Calculated properties

According to DFT-LDA, a (11-20)-oriented CdHgSe2 surface (P3m1, #156) (6.5 Å thick layer) has a calculated direct band gap of 1.340 eV.
At the DFT (PBEsol) level, V_{H}^{0} in ZrTiH2 (Pmmm, #47) (32-atom supercell) shows a mean radial displacement of the defect's first coordination shell (positive outward) of -0.073 Å and a maximum atomic displacement in the host lattice of 0.109 Å.
Measurements on bulk GeSe2 (amorphous) find an optical gap of 2.25 eV. According to DFT (PBE), a (100)-oriented GeSe2 surface (Fdd2, #43) (12.8 Å thick layer) has a calculated VBM–CBM gap of 1.17 eV.
According to DFT (PBE), In_{Zn} in Ag6ZnSi (Pmm2, #25) (substituted fraction x = 1/4) has a ΔE_sub of 0.19 eV.